hydroxylated monoclinic HfO2(001), with 7.6 bridging OH per nm², O atom (in MoO2; bonded to Mo, and to Hf of the surface) of the adsorbed product of the step O-H* + O-MoO2Cl* → (O)2MoO2* + HCl (earlier: MoO2Cl2 binds at O-H and loses Cl as HCl), coverage 0.95 per nm² by HSE06 ΔSCF on r2SCAN+rVV10 geometries (remark: its lab check passed, but had no case like this; the product may have lower forms) -> O 1s core ionization energy (relative to the vacuum level of the surface with no adsorbate, calibrated using one experimental peak) 535.68 eV, ΔE_B(O 1s) relative to the substrate line 0.37 eV